DFT results

HSE06 at r²SCAN's lattice predicts that a substitutional palladium dopant adjacent to hydrogen at an interstitial site in Si (q = -1, point group C1, approximately Cs) (remark: the structure may be metastable in r2SCAN; the ground state's spin is unsure) has a bond length H-Pd (at the defect, 64-site cell, one k-point) of 1.607 Å.